{"formula": "Mg1 P1 Pd5", "sg": "P4/mmm, #123", "xc": "r2SCAN meta-GGA", "phonon energy at which the cumulative resistivity at 77 K reaches 50% of its total [meV]": 12}
{"formula": "Sc5As4Se", "sg": "Immm", "xc": "r2SCAN meta-GGA", "phonon energy at which the cumulative resistivity at 77 K reaches 50% of its total [meV]": 22}
{"formula": "Al1 C2 S1 Zr4", "sg": "P6̄m2, #187", "xc": "r2SCAN meta-GGA", "phonon energy at which the cumulative resistivity at 77 K reaches 50% of its total [meV]": 12}
{"formula": "As1 La1 Rh1", "sg": "I4₁md, #109", "xc": "r2SCAN meta-GGA", "phonon energy at which the cumulative resistivity at 77 K reaches 50% of its total [meV]": 10}
{"formula": "CoSbTe", "sg": "Pmn21", "xc": "r2SCAN meta-GGA", "phonon energy at which the cumulative resistivity at 77 K reaches 50% of its total [meV]": 16}
{"formula": "Au3 Ge4 Sr2 Zn1", "sg": "P4̄m2, #115", "xc": "r2SCAN meta-GGA", "phonon energy at which the cumulative resistivity at 77 K reaches 50% of its total [meV]": 6.8}
{"formula": "C49 HfSi₂", "sg": "Cmcm, #63", "xc": "PBEsol + SOC", "phonon energy at which the cumulative resistivity at 77 K reaches 50% of its total [meV]": 16}